CH2OH adsorbed on Ru(10-15) precovered with 1.8 acac per nm² (1.69 nm² cell, acac: acetylacetonate) was studied in r²SCAN+rVV10//rev-vdW-DF2 (remark: the same calculation in rev-vdW-DF2 missed its lab check on clean surfaces), where its ΔE_form with CH₄, H₂O and H₂ gases as the energy reference equals 0.17 eV.
C substituting for Si close to the interface of SiO₂ with the polar 4H-SiC surfaces (2.3 Å into the amorphous SiO2 from interface 2, the C face, (000-1), of 4H-SiC against SiO2, at a site bonded to 4 O, Fermi level at the VBM of 4H-SiC, against graphite and Si) was studied in HISS (remark: one site in one model; not checked against measurements), where its defect formation energy in charge state +1 equals 7.60 eV.